1. hexagonal HfB<sub>2</sub> in P6/mmm, Zn in solid solution, element-rich limits at μ<sub>i</sub> = μ<sub>i</sub>(pure element) or where a vacancy formation energy reaches zero, other compounds neglected: optB86b-vdW on r2SCAN geometries (remark: the same calculation in r2SCAN missed its lab check; may not be converged with the cell's size; this route is in doubt) equilibrium activation energy of diffusion by Hf vacancies, from its most stable site (Hf-rich) 12.80 eV, equilibrium activation energy of diffusion by Hf vacancies, from its most stable site (B-rich) 6.65 eV